Calculated properties

Formula  Space group  Case  Theory  Remark  Base-10 logarithm of the number of vacancies per host atom needed to bind half of the helium atoms at 100 °C  Base-10 logarithm of the number of vacancies per host atom needed to bind half of the helium atoms at 400 °C  Base-10 logarithm of the number of vacancies per host atom needed to bind half of the helium atoms at 800 °C
dititanium nitride  P42/mnm  V_Ti–He complex  r2SCAN meta-GGA  not checked against measurements  -25.4  -13.9  -8.6